DFT results

compound & case & method & remark & segregation energy relative to an interstitial site in bulk Ru (negative = favorable segregation) [eV] \\
\hline
H at the (11$\bar{2}$4)[1$\bar{1}$00] symmetric tilt grain boundary of hcp Ru & most energetically favourable interstice, solute density of one atom per 0.65 nm² & r2SCAN & this method missed its lab check & -0.40 \\